wurtzite aluminium nitride, complex formed by scandium substituting for aluminum and oxygen substituting for nitrogen, charge 0, spin 1/2, about C1 symmetry, nucleus: Sc with 3 N at 2.02 to 2.13 Å and 1 O at 2.14 Å, part of the defect and with the most spin / HSE06 (remark: transition-metal guests' couplings missed their lab check; the orbital term is left out, and may be large) / ⁴⁵Sc HFC principal component Aii (smallest by absolute value): 51.4 MHz / ⁴⁵Sc A-tensor principal component of intermediate magnitude: 66.5 MHz / principal ⁴⁵Sc hyperfine coupling constant (largest in magnitude): 169 MHz / core contribution to the ⁴⁵Sc Fermi contact term: -50.1 MHz
monoclinic zirconium oxide, complex formed by scandium substituting for zirconium and niobium substituting for zirconium, charge +1, spin 1/2, about C1 symmetry, nucleus: Sc with 7 O at 2.12 to 2.31 Å, part of the defect, 2.2 Å from the atom with the most spin / HSE06 (remark: transition-metal guests' couplings missed their lab check; a lower, rearranged state exists) / ⁴⁵Sc HFC principal component Aii (smallest by absolute value): -11.0 MHz / ⁴⁵Sc A-tensor principal component of intermediate magnitude: -12.6 MHz / principal ⁴⁵Sc hyperfine coupling constant (largest in magnitude): -13.0 MHz / core contribution to the ⁴⁵Sc Fermi contact term: 1.06 MHz